DFT results

With r²SCAN+rVV10, we obtain for glassy Si81H19 (mass density 2.291 g cm⁻³) (remark: a learned potential made the glass; this method failed its lab check; its conductivities tend to be low) a thermal conductivity (Allen-Feldman, 300 K) of 0.636 W/(m·K) and a thermal diffusivity α at 300 K of 0.356 mm²/s. Calculations on amorphous Ge40Sb23Te37 with r²SCAN+rVV10 (remark: a learned potential made the glass; this method failed its lab check; its conductivities tend to be low) yield a thermal conductivity (Allen-Feldman, 300 K) of 0.167 W/(m·K) and a thermal diffusivity α at 300 K of 0.127 mm²/s. With r²SCAN+rVV10, we obtain for glassy Sb20Si16Se64 (remark: a learned potential made the glass; this method failed its lab check; its conductivities tend to be low) a thermal conductivity (Allen-Feldman, 300 K) of 0.143 W/(m·K) and a thermal diffusivity α at 300 K of 0.114 mm²/s. With r²SCAN+rVV10, we obtain for glassy 81.7SiO2-18.3Al2O3 (mol%) (remark: a learned potential made the glass; the cells have voids; this method failed its lab check; its conductivities tend to be low) a thermal conductivity (Allen-Feldman, 300 K) of 0.924 W/(m·K) and a thermal diffusivity α at 300 K of 0.519 mm²/s.